First-principles data

[PET-OMAD-S (machine-learned potential)] orthorhombic Cs4Si3Se3 [Fmm2] (remark: without LO-TO splitting): top zone-centre optical mode = 439 cm^-1
[DFT-PBEsol] HfZrNO [R3m]: formation energy per atom = -2.25 eV/atom